Formula & Space group & Theory & Remark & Result \\
\hline
Mo4O11 & Pc & r²SCAN+U & the magnetic order is undecided & highest magnetic moment on any atom 0.94 Bohr magnetons; lowest energy among non-FM spin configurations, referenced to FM -0.3 meV per magnetic atom \\
orthorhombic cadmium zinc iron sulfide (Cd2Zn5Fe2S10) & Pma2 & r²SCAN+rVV10 & - & highest magnetic moment on any atom 3.43 Bohr magnetons; saturation magnetization 0.00 T; lowest energy among non-FM spin configurations, referenced to FM -447 meV per magnetic atom \\
Nb3S4 & Pmma & r²SCAN & - & highest magnetic moment on any atom 0.95 Bohr magnetons; saturation magnetization 0.00 T; magnitude of the spin polarization at the Fermi level 0.00 %; lowest energy among non-FM spin configurations, referenced to FM -96 meV per magnetic atom \\
tetragonal cesium rhenium fluoride (Cs3ReF8) & I4/mmm & r²SCAN & the magnetic order is undecided & highest magnetic moment on any atom 1.09 Bohr magnetons; saturation magnetization 0.09 T; lowest energy among non-FM spin configurations, referenced to FM 0.0 meV per magnetic atom \\
NaFeSiBO6 & P21 & r²SCAN & the magnetic order is undecided & highest magnetic moment on any atom 3.21 Bohr magnetons; saturation magnetization 0.49 T \\
trigonal sodium cobalt nitride (NaCo2N2) & P-3m1 & r²SCAN & - & highest magnetic moment on any atom 1.57 Bohr magnetons; saturation magnetization 0.00 T; magnitude of the spin polarization at the Fermi level 0.00 %; lowest energy among non-FM spin configurations, referenced to FM -85.1 meV per magnetic atom \\
monoclinic copper palladium oxide (Cu4PdO5) & C2/c & HSE06 & - & highest magnetic moment on any atom 0.71 Bohr magnetons; saturation magnetization 0.00 T; lowest energy among non-FM spin configurations, referenced to FM -15 meV per magnetic atom \\
NaMnF3 & Pnma & r²SCAN+U & - & highest magnetic moment on any atom 4.25 Bohr magnetons; saturation magnetization 0.00 T; lowest energy among non-FM spin configurations, referenced to FM -22 meV per magnetic atom \\
monoclinic lithium iridium oxide (Li4IrO4) & C2/m & r²SCAN & - & highest magnetic moment on any atom 1.21 Bohr magnetons; saturation magnetization 0.00 T; lowest energy among non-FM spin configurations, referenced to FM -20 meV per magnetic atom \\
orthorhombic copper nickel selenide (CuNi4Se5) & Pmmn & r²SCAN+rVV10 & - & highest magnetic moment on any atom 1.04 Bohr magnetons; saturation magnetization 0.00 T; magnitude of the spin polarization at the Fermi level 0.00 % \\
monoclinic iron vanadium selenide (Fe4VSe5) & C2/m & r²SCAN+rVV10 & - & highest magnetic moment on any atom 3.25 Bohr magnetons; saturation magnetization 0.00 T; magnitude of the spin polarization at the Fermi level 0.00 % \\
cubic Mn3GeB & Pm-3m & r²SCAN & - & highest magnetic moment on any atom 3.25 Bohr magnetons; saturation magnetization 1.79 T; magnitude of the spin polarization at the Fermi level 6 %; lowest energy among non-FM spin configurations, referenced to FM 93 meV per magnetic atom \\
monoclinic copper zirconium oxide (CuZrO3) & P2_1/c & r²SCAN & - & highest magnetic moment on any atom 0.59 Bohr magnetons; saturation magnetization 0.00 T; lowest energy among non-FM spin configurations, referenced to FM -84 meV per magnetic atom \\
Ca4TiO5 & Cmcm & r²SCAN+U & - & highest magnetic moment on any atom 1.15 Bohr magnetons; saturation magnetization 0.00 T; lowest energy among non-FM spin configurations, referenced to FM -272 meV per magnetic atom \\
orthorhombic Ru-Au compound Ru3Au5 & Cmmm & r²SCAN & - & highest magnetic moment on any atom 1.68 Bohr magnetons; saturation magnetization 0.00 T; magnitude of the spin polarization at the Fermi level 0.00 %; lowest energy among non-FM spin configurations, referenced to FM -35 meV per magnetic atom \\
triclinic Co2MnO5(OH) & P1 & r²SCAN & the magnetic order is undecided & highest magnetic moment on any atom 2.48 Bohr magnetons; saturation magnetization 0.24 T; lowest energy among non-FM spin configurations, referenced to FM 1 meV per magnetic atom \\
FeScRuO5 & C2/m & r²SCAN+U & - & highest magnetic moment on any atom 3.78 Bohr magnetons; saturation magnetization 0.00 T; magnitude of the spin polarization at the Fermi level 0.00 %; lowest energy among non-FM spin configurations, referenced to FM -52 meV per magnetic atom \\
monoclinic Mo-Co-Ni compound MoCo3Ni3 & P2_1/m & r²SCAN & the magnetic order is undecided & highest magnetic moment on any atom 2.00 Bohr magnetons; saturation magnetization 0.88 T; magnitude of the spin polarization at the Fermi level 31 %; lowest energy among non-FM spin configurations, referenced to FM 1 meV per magnetic atom \\
hexagonal Y-Mn-Co-Cu compound Y2MnCo8Cu & P-6m2 & r²SCAN & - & highest magnetic moment on any atom 3.22 Bohr magnetons; saturation magnetization 1.08 T; magnitude of the spin polarization at the Fermi level 63 %; lowest energy among non-FM spin configurations, referenced to FM 116 meV per magnetic atom \\
hexagonal tungsten iron silicide (W2Fe3Si) & P6_3/mmc & r²SCAN & - & highest magnetic moment on any atom 2.45 Bohr magnetons; saturation magnetization 1.13 T; magnitude of the spin polarization at the Fermi level 11 %; lowest energy among non-FM spin configurations, referenced to FM 16.4 meV per magnetic atom \\
monoclinic lithium manganese oxide (Li10MnO6) & Pc & r²SCAN+U & - & highest magnetic moment on any atom 3.78 Bohr magnetons; saturation magnetization 0.00 T; lowest energy among non-FM spin configurations, referenced to FM -172 meV per magnetic atom \\
tetragonal Ba3Fe2Sc2As2O5 & I4/mmm & r²SCAN & - & highest magnetic moment on any atom 2.99 Bohr magnetons; saturation magnetization 0.00 T; lowest energy among non-FM spin configurations, referenced to FM -334.8 meV per magnetic atom \\
CoPd3S & R-3c & r²SCAN & - & highest magnetic moment on any atom 1.85 Bohr magnetons; saturation magnetization 0.00 T; magnitude of the spin polarization at the Fermi level 0.00 %; lowest energy among non-FM spin configurations, referenced to FM -6 meV per magnetic atom \\
MnOs2B & R3m & r²SCAN & - & highest magnetic moment on any atom 3.32 Bohr magnetons; saturation magnetization 0.00 T; magnitude of the spin polarization at the Fermi level 0.00 %; lowest energy among non-FM spin configurations, referenced to FM -192 meV per magnetic atom \\